Compound, System, Theory, Remark, d(H–Cl) of the reacting pair at the TS [Å], d(Zr–O) of the reacting pair at the TS [Å], d(O–H) of the reacting pair at the TS [Å], d(Zr–Cl) of the reacting pair at the TS [Å]
non-crystalline SiO2 with 4.1 surface OH groups per square nanometer, "reaction O-H* + ZrCl4 → O-ZrCl3* + HCl at a full inhibitor layer of (dimethylamino)trimethylsilane (bound by SiMe3(NMe2) + H* → SiC3H9* + C2H7N; 2.8 per nm²), less one molecule per cell,, cell footprint 1.45 nm²", r2SCAN+rVV10, one patch of a glass that a learned potential made; the slab has a lower form, 1.45, 2.14, 1.37, 2.78